First-principles data

Calculations on a single Au atom adsorbed on free-standing puckered SnS monolayer with r2SCAN+rVV10 (remark: not checked against measurements) yield a binding energy of the free neutral atom to the sheet (positive if bound) of 1.91 eV.
Calculations on O-site F in α-quartz SiO2 with hybrid DFT (HSE06) yield a d_min(F–Si), q = +1 of 1.73 Å, a fluorine displacement from the lattice site in the +1 charge state of 0.13 Å, a d_min(F–Si), q = -1 of 1.70 Å and a fluorine displacement from the lattice site in the -1 charge state of 1.52 Å.
Calculations on a C atom (bonded to H, 2 C and Zr; one of 5 alike) of intact adsorbed ZrCp(NMe2)3 on clean amorphous InGaZnO4 surface (adsorbed at a surface density of 0.86 × 10¹⁴ per cm²) with r2SCAN ΔSCF on r2SCAN+rVV10 geometries (remark: not checked against measurements; one small patch, and a learned potential made the glass; at best metastable, as a reacted form is lower) yield a core-level C 1s binding-energy shift (relative to C bonded to H, 2 C and Zr in gaseous ZrCp(NMe2)3) of 0.91 eV, an initial-state part of the C 1s shift (relative to C bonded to H, 2 C and Zr in gaseous ZrCp(NMe2)3) of 1.70 eV and a final-state (screening) part of the C 1s shift (relative to C bonded to H, 2 C and Zr in gaseous ZrCp(NMe2)3) of -0.79 eV.
Calculations on gaseous SiCl(NHMe2) (name: chloro(dimethylamine)silicon) with ωB97M-V//ωB97X-D3(BJ) (remark: not checked against measurements) yield an adiabatic IP of 5.75 eV.
Calculations on P on O's site in beta-Ga2O3 (C2/m) (in its lowest form at each charge) with DD-r2SCAN (remark: not checked against measurements) yield a defect relaxation volume in charge state -1 at EF = E_VBM of 14.9 Å³, a relaxation volume in charge state -1 with the Fermi level at the conduction band minimum of 7.7 Å³, a strain derivative of the defect formation energy, dE_f/dε, for biaxial tension in the (001) plane, q = -1, EF at the VBM of -135 meV/% and a linear coefficient of E_f(ε) for uniaxial stress in the [100] direction, ε > 0 in tension, charge state -1, εF at the VBM of 4 meV/%.
Calculations on the removal of NH2 from gaseous GeCl2(NH2)2 to leave GeCl2(NH2) with r2SCAN-D4//ωB97X-D3(BJ) (remark: not checked against measurements) yield a bond cleavage energy at 0 K of 3.33 eV.
With DFT (r2SCAN), we obtain for an In atom (with a share of the trapped electrons; neighbours O at 2.11, 2.12, 2.14 and 2.31 Å; nearest metal Ga at 2.75 Å; 1.92 Å from the defect) at an O vacancy (charge 0; the missing O was bonded to 3 In and 1 Ga; nearest metals Ga at 1.6 Å, In at 1.9 Å, In at 2.4 Å, In at 2.4 Å and Ga at 3.5 Å) in In-Ga-Zn oxide (amorphous, 2:1:2 metal atomic ratio) (remark: not checked against measurements; a learned potential made the glass; with the core hole its sign may differ) an In 1s BE shift (initial state only) vs. mean In BE of the defect-free film of 0.41 eV and an initial-state In 1s core-level shift (CLS) from the same atom's binding energy in the pristine structure of 0.14 eV.
With DD-PBE0, we obtain for a substitutional fluorine impurity (F_O) in amorphous In-Ga-Zn-O of composition In:Ga:Zn = 1:3:6 (oxygen position formerly bound to two zinc atoms at 1.92 and 1.97 Å, gallium at 2.03 Å and indium at 2.23 Å) (remark: a learned potential made the glass; not checked against measurements; one site in one model; the ion has left its site, so it's more like an interstitial near a neutral vacancy; a lower form of another sort isn't counted) a (-1/+1) transition level below the conduction band of 0.07 eV.